At the r²SCAN, against HSE06's band edges level, interstitial Ga (Ga_i) in In4GeSe4 in Pa-3, No. 205 shows a depth of the defect's deepest level from the nearer band edge of 0.72 eV.

According to a hydrogen-like model (on r²SCAN+rVV10's band mass), a Cd dopant on a Sb site (CdSb) in Sb2Te3 in R-3m, No. 166 (remark: a hydrogen-like estimate) has a depth of the defect's deepest level from the nearer band edge of 0.00 eV and a Cd acceptor level above the valence band maximum of 0.00 eV.

According to r²SCAN, against HSE06's band edges, Mo on Ga's site in CaGa2O4 in P21/c has a depth of the defect's deepest level from the nearer band edge of 2.13 eV.

According to r²SCAN, against HSE06's band edges, Si on P's site in ZnAlPSe in R3m has a depth of the defect's deepest level from the nearer band edge of 0.94 eV and a depth of the impurity acceptor level above the top of the valence band of 0.94 eV.

At the r²SCAN, against HSE06's band edges level, interstitial Mg (Mg_i) in HfZr3O8 in I-42m, No. 121 shows a depth of the defect's deepest level from the nearer band edge of 0.50 eV.

According to r²SCAN+rVV10, against HSE06's band edges, a Ge dopant on an As site (GeAs) in PbAs2O4 in P21/c, No. 14 has a depth of the defect's deepest level from the nearer band edge of 1.23 eV, a donor level below the CBM of 3.25 eV and a depth of the impurity acceptor level above the top of the valence band of 1.23 eV.

At the r²SCAN+rVV10, against HSE06's band edges level, interstitial Ni (Ni_i) in MgHg4S5 in I-4m2, No. 119 shows a depth of the defect's deepest level from the nearer band edge of 0.36 eV.

According to r²SCAN+rVV10, against HSE06's band edges, interstitial H (H_i) in CsBiHgSe3 in Cmcm, No. 63 has a depth of the defect's deepest level from the nearer band edge of 0.32 eV, a donor level below the CBM of 0.32 eV, an acceptor charge transition level referenced to the VBM of 1.38 eV and a formation energy of interstitial H⁺ with the Fermi level at the valence band maximum of 0.19 eV.

According to a hydrogen-like model (on r²SCAN's band mass), Ge on As's site in Ga7AlAs8 in F-43m (remark: a hydrogen-like estimate) has a depth of the defect's deepest level from the nearer band edge of 0.04 eV and a depth of the impurity acceptor level above the top of the valence band of 0.04 eV.

At the r²SCAN+rVV10, against HSE06's band edges level, a Na dopant on a Cd site (NaCd) in CdInPS in R3m, No. 160 shows a depth of the defect's deepest level from the nearer band edge of 0.36 eV, an acceptor charge transition level referenced to the VBM of 0.36 eV, a classical capture barrier of 0.28 eV and an acceptor-related photoluminescence band maximum ħω_max of 0.74 eV.

According to r²SCAN, against HSE06's band edges, a Ca dopant on an Y site (CaY) in YAM (Y4Al2O9) has a depth of the defect's deepest level from the nearer band edge of 1.34 eV and a depth of the impurity acceptor level above the top of the valence band of 1.34 eV.

At the r²SCAN, against HSE06's band edges level, interstitial Ga (Ga_i) in LaTa7O19 in P-6c2, No. 188 shows a depth of the defect's deepest level from the nearer band edge of 1.40 eV.

At the r²SCAN, against HSE06's band edges level, a Ge dopant on a Cu site (GeCu) in Cu2HgIn2S5 in Cm, No. 8 shows a depth of the defect's deepest level from the nearer band edge of 0.32 eV, a defect-related photoluminescence (PL) peak energy of 0.10 eV and a classical capture barrier of 0.01 eV.

According to a hydrogen-like model (on r²SCAN+rVV10's band mass), a Ca dopant on a Dy site (CaDy) in TlDyS2 in R-3m, No. 166 (remark: a hydrogen-like estimate; 4f levels left out) has a depth of the defect's deepest level from the nearer band edge of 0.01 eV and an acceptor charge transition level referenced to the VBM of 0.01 eV.

According to r²SCAN+rVV10, against HSE06's band edges, interstitial Al (Al_i) in In7GaP8 in F-43m, No. 216 has a depth of the defect's deepest level from the nearer band edge of 0.61 eV.

According to r²SCAN, against HSE06's band edges, a Ga dopant on a Sn site (GaSn) in BaSnF6 in R-3, No. 148 has a depth of the defect's deepest level from the nearer band edge of 3.19 eV and a depth of the impurity acceptor level above the top of the valence band of 3.19 eV.

At the a hydrogen-like model (on r²SCAN's band mass) level, a Mg dopant on an In site (MgIn) in wurtzite InAs (remark: a hydrogen-like estimate) shows a depth of the defect's deepest level from the nearer band edge of 0.04 eV and a Mg acceptor level above the valence band maximum of 0.04 eV.

According to r²SCAN+rVV10, against HSE06's band edges, interstitial H (H_i) in cinnabar-type HgSe in P3221, No. 154 has a depth of the defect's deepest level from the nearer band edge of 0.07 eV, a donor level below the CBM of 0.07 eV and an acceptor charge transition level referenced to the VBM of 1.35 eV.

At the r²SCAN, against HSE06's band edges level, interstitial Mg (Mg_i) in HfTiO4 in P-1, No. 2 shows a depth of the defect's deepest level from the nearer band edge of 1.08 eV.

At the r²SCAN, against HSE06's band edges level, interstitial Mg (Mg_i) in ZrO2 in P42/nmc, No. 137 shows a depth of the defect's deepest level from the nearer band edge of 0.69 eV.

At the a hydrogen-like model (on r²SCAN+rVV10's band mass) level, interstitial H (H_i) in MgIn2SnAs4 in I-42m, No. 121 (remark: a hydrogen-like estimate) shows a depth of the defect's deepest level from the nearer band edge of 0.01 eV and a donor level below the CBM of 0.01 eV.

According to r²SCAN, against HSE06's band edges, Ge on As's site in InAl3As4 in P-43m has a depth of the defect's deepest level from the nearer band edge of 0.47 eV, an acceptor charge transition level referenced to the VBM of 0.47 eV, a classical capture barrier of 2.36 eV and an acceptor-related photoluminescence band maximum ħω_max of 1.48 eV.

According to r²SCAN+rVV10, against HSE06's band edges, a B dopant on a C site (BC) in C4H4I2 in P-1, No. 2 has a depth of the defect's deepest level from the nearer band edge of 1.34 eV and a depth of the impurity acceptor level above the top of the valence band of 2.13 eV.

According to r²SCAN, against HSE06's band edges, interstitial Ag in In3GaO6 in R-3 has a depth of the defect's deepest level from the nearer band edge of 0.93 eV.

At the r²SCAN+rVV10, against HSE06's band edges level, a Sb dopant on a Te site (SbTe) in Cd7ZnTe8 in F-43m, No. 216 shows a depth of the defect's deepest level from the nearer band edge of 0.26 eV, an acceptor charge transition level referenced to the VBM of 0.26 eV, a classical capture barrier of 3.87 eV and an acceptor-related photoluminescence band maximum ħω_max of 1.24 eV.

According to r²SCAN, against HSE06's band edges, a Cd dopant on an In site (CdIn) in InS in Pnnm, No. 58 has a depth of the defect's deepest level from the nearer band edge of 0.52 eV and an acceptor charge transition level referenced to the VBM of 0.52 eV.

According to r²SCAN+rVV10, against HSE06's band edges, interstitial Al (Al_i) in Ag2HgSiTe2Se2 in C2, No. 5 has a depth of the defect's deepest level from the nearer band edge of 0.39 eV.

According to r²SCAN, against HSE06's band edges, Li on Be's site in zinc-blende BeS in F-43m has a depth of the defect's deepest level from the nearer band edge of 0.68 eV and an acceptor charge transition level referenced to the VBM of 0.68 eV.

According to r²SCAN+rVV10, against HSE06's band edges, interstitial H (H_i) in stannite Cu2ZnSiTe4 in I-42m, No. 121 has a depth of the defect's deepest level from the nearer band edge of 0.29 eV, a donor level below the CBM of 0.74 eV, an acceptor charge transition level referenced to the VBM of 0.29 eV and a formation energy of interstitial H⁺ with the Fermi level at the valence band maximum of 1.50 eV.

At the r²SCAN+rVV10, against HSE06's band edges level, interstitial H (H_i) in Bi7RhBr8 in P21/c, No. 14 shows a depth of the defect's deepest level from the nearer band edge of 0.63 eV, a donor level below the CBM of 0.63 eV, an acceptor charge transition level referenced to the VBM of 0.68 eV and a formation energy of interstitial H⁺ with the Fermi level at the valence band maximum of 0.56 eV.

At the r²SCAN, against HSE06's band edges level, interstitial H (H_i) in tetragonal BaO2 in I4/mmm, No. 139 shows a depth of the defect's deepest level from the nearer band edge of 1.39 eV, an acceptor charge transition level referenced to the VBM of 1.39 eV and a formation energy of H_i⁺ at the VBM relative to H2 gas of -0.22 eV.

At the a hydrogen-like model (on r²SCAN+rVV10's band mass) level, interstitial Cl (Cl_i) in CuIn3As2Se2 in P-4m2, No. 115 (remark: a hydrogen-like estimate) shows a depth of the defect's deepest level from the nearer band edge of 0.14 eV.